Calculations on the gas-phase reaction Si2Cl6 + NH3 → SiCl3(NH2) + SiHCl3 with r²SCAN-D4//PBE0-D3(BJ) (remark: not checked against measurements; the barrier from the reactants' complex may be much higher) yield a one-step enthalpic barrier at 298 K, measured from the isolated reactants of 125.1 kJ/mol.
Calculations on the fourth transition state in the aqueous cleavage of the Si-N bond of SiF3-NHSiH3 (a cluster model of silicon nitride) by H3PO4 (3 further explicit waters, etchant at 1 mol/L, associative path; at this point: Si-N breaks and 3 H transfers) with B3LYP-D4/C-PCM yield a length of the Si–N bond to the leaving group of 3.396 Å and a magnitude of the imaginary frequency ν‡ of 42 cm⁻¹.
Calculations on the gas-phase reaction Zr(allyl)Cl3 → ZrCl3 + allyl with a collision-limit estimate on CCSD(T)//PBE0-D3(BJ) (remark: not checked against measurements; the program warned about an electronic state) yield a log₁₀ of the upper-bound high-pressure-limit rate coefficient in s⁻¹ at 200 °C of -10.8, a log₁₀ of the upper-bound high-pressure-limit rate coefficient in s⁻¹ at 300 °C of -5.7 and a log₁₀ of the upper-bound high-pressure-limit rate coefficient in s⁻¹ at 400 °C of -2.1.
Calculations on random substitution of yttrium by aluminum in Al2Y intermetallic (No. 227) (c = 5.9/100 per lattice site, or 18% relative to Y sites only) with PBEsol yield a N(EF) of 0.57 states/(eV atom).